| formula | case | functional | remark | quadrupole coupling C_Q of ¹⁷O [MHz] |
|---|---|---|---|---|
| a-InGaZnO4 cooled at a rate of 270 × 10¹² K/s | O atom (bonded to 2 Ga and 1 Zn; 2.80 Å from the defect) at interstitial H (charge -1; as a hydroxyl; nearest metals Zn at 2.4 Å, Ga at 2.4 Å, Ga at 2.8 Å, Ga at 3.4 Å and Ga at 3.6 Å) | HSE06 on r2SCAN geometries | such values missed their lab check; a learned potential made the glass; metals trap two of the electrons, and in HSE06 such forms are almost never as stable as charge +1; includes a lasting rearrangement of the glass | 5.02 |